ordered MnSe0.5Te0.5 (P2/m) | r2SCAN meta-GGA | volume 22.5 Å³ per atom
Sn2CdO3 (P4/nmm) | rev-vdW-DF2 | volume 19.1 Å³ per atom
ordered W0.5Mo0.5IrCo2 (Amm2) | PET-OMat-S (machine-learned potential) | volume 12.8 Å³ per atom
YAl3N4 (Pm) | GGA-PBEsol | volume 12.2 Å³ per atom
double perovskite Cs2AgInBr6, pressure: 1.5 GPa | GGA-PBEsol | volume 31.1 Å³ per atom
CaZn5O6 (R3) | SevenNet-0 (machine-learned potential) | volume 13.1 Å³ per atom
Ca2LaFeO6 (R-3) | PET-OMat-S (machine-learned potential) | volume 13.7 Å³ per atom
Ag2Bi2S3Te3 (Cm) | GGA-PBE | volume 30.9 Å³ per atom